When the reaction Sb(CH3)3(g) → Sb(CH3)2* + CH3* (dissociative adsorption; Sb(CH3)2 goes to the Ga atom and CH3 to the As atom) at the two atoms of one dimer (bare Ga and bare As) on clean GaAs(001)-c(4×4)α (the dimer is the middle one of its block, 1.28 nm² cell) is calculated with RPBE//r²SCAN+rVV10 (remark: r2SCAN+rVV10 missed its lab check on barriers; a lower path may exist), the activation barrier (from the adsorbed state) is 2.15 eV, the transition-state energy (relative to the separated reactants) is 1.83 eV and the reverse barrier is 2.03 eV.

When the reaction O-AlMeCl* + H → O-AlCl* + CH4 (ligand's removal by a hydrogen atom; following O-H* + AlMe2Cl → O-AlMeCl* + CH4; the grafted Al is bonded to one O and one OH of the surface) on α-cristobalite SiO$_{2}$(101) surface with 4.9 single silanol groups/nm² (1.63 nm² cell) is calculated with RPBE//r²SCAN+rVV10 (remark: not checked against measurements), the adsorption energy before reaction (negative if bound) is 0.07 eV, the reaction energy (from the separated reactants to the separated products) is -1.16 eV, the reaction energy (from the separated reactants to the adsorbed products, before desorption) is -1.07 eV and the desorption energy of the gaseous product is -0.10 eV.

We ran DD-r²SCAN on the sulfur–nitrogen complex (S$_\text{Si}$–N$_\text{i}$) in diamond cubic Si (in its lowest form at each charge) and found that its transition level above valence band (+1/0) is 1.01 eV, its pressure coefficient of the transition level's height above the valence band (+1/0) is -5 meV/GPa and its pressure coefficient of the transition level's depth below the conduction band (+1/0) is -12 meV/GPa.

When the reaction Hf* + 4 F* + 4 Si(CH3)3(OCH3)(g) → Hf(OCH3)4(g) + 4 SiF(CH3)3(g) at the added Hf atom (originally bonded to 6 F) on HfF4(100) with one added HfF4 unit (1.52 nm² cell) is calculated with ωB97M-V//r²SCAN+rVV10 (remark: r2SCAN+rVV10 missed its lab check on which materials etch), the overall reaction energy per atom removed is 1.88 eV.